Calculated properties

r²SCAN predicts that RhIr2Pt4 in R-3m, #166 has a heat of formation of 0.01 eV atom⁻¹.